the reaction SiSiSi* → Si2* + Si* on Rh(111) | r2SCAN+rVV10//rev-vdW-DF2 (remark: the same calculation in rev-vdW-DF2 missed its lab check; an adsorbate's atoms are at most weakly bonded to each other; the slab's lower magnetic state isn't used) | activation energy from the adsorbed reactant: 0.17 eV
isolated neutral He–In atom pair, lowest-energy electronic state found | scalar-relativistic r2SCAN | E(HOMO) at a distance of 0.7 Å: -4.55 eV | E(HOMO) at a distance of 0.8 Å: -4.24 eV | E(HOMO) at a distance of 0.9 Å: -3.98 eV | E(HOMO) at a distance of 1 Å: -3.78 eV | E(HOMO) at a distance of 1.1 Å: -3.63 eV | E(HOMO) at a distance of 1.2 Å: -3.51 eV